First-principles data

At the HSE level, a neutral vacant O site (site 2 of 4) in AsNbO4 (Pc) (relative to the pure elements, supercell of 24 atoms) shows a defect formation energy of 4.54 eV.